Simulation summary

AlPS4 (P-42c)
functional: LDA
remark: without LO-TO splitting
highest optical phonon frequency at Γ: 583 1/cm

ordered Sn0.5Ge0.5Si2N4 (Pm, no. 6), (001) in-plane biaxial strain of -0.5%
functional: PBE
a: 7.839 angstrom
unit cell dimension b: 3.020 angstrom
length of lattice vector c: 8.020 angstrom
ρ: 4.163 g/cc
average nearest-neighbour interatomic distance: 1.767 angstrom
shortest Ge–neighbor distance in the first coordination shell: 1.867 angstrom

GaLuO3 (P63/mmc, no. 194), (0001) in-plane biaxial strain of +0.5%
functional: PBE
volume: 13 Å³/atom

Al5CoNi2Pt2 (C2/m, no. 12), uniaxial strain ∥ [010]: +0.8%
functional: PBEsol
volume: 13 Å³/atom

CdPbS2 (P3m1, no. 156), at 4 gigapascals
functional: PBE
average electron effective mass: 0.39 m_e

Sc3LuN (Pm-3m)
functional: PBE
mean density of states in a window of roughly ±0.2 eV centred on E_F: 1.641 states/eV per atom

ordered Hf0.5Zr0.5O2 (P-4m2, no. 115), (001) in-plane biaxial strain of -1.5%
functional: PBE
remark: without LO-TO splitting
highest optical phonon frequency at Γ: 672 1/cm

chalcopyrite N2NaP, (001) in-plane biaxial strain of -0.8%
functional: PBEsol
ε_zz (z normal to the (001) plane): 0.998 %

LaRu3Si2 (P6/mmm, no. 191)
functional: rSCAN
remark: doubtful: it includes the strain energy of another functional's geometry
heat of formation: -0.7 eV atom⁻¹

ordered Sn0.25Si0.75O2 (P2/m, no. 10), (001) in-plane biaxial strain of -1.6%
functional: rigid-ion Morse (force field)
strain-induced change in total energy: 6.959 meV/atom
mean biaxial stress (tension positive): -7.713 GPa

MgHg2S3 (P3m1)
functional: SevenNet-l3i5 (machine-learned potential)
volume: 26 Å³/atom

CoSiTi (Pnma, no. 62)
functional: PBEsol
volume: 13 Å³/atom